Simulation summary

- a free-standing (101) film of 5 cation layers cut from tetragonal (P42/nmc) ZrO2, indexed on a 3.6 × 3.6 × 5.2 Å cell, with 6 H2O taken up on each face per 45 Å² cell: r2SCAN+rVV10 (remark: not checked against measurements) mean surface M–(μ_3-OH) distance 2.36 angstrom, mean net Bader charge of OH bridging 3 cations at the surface -0.72 e, average Bader charge q of non-cation-bound H$_{2}$O at the surface 0.00 e, average bond length of surface H$_{2}$O bonded to 1 metal atom 2.52 angstrom, average Bader charge of surface H$_{2}$O bonded to 1 cation -0.02 e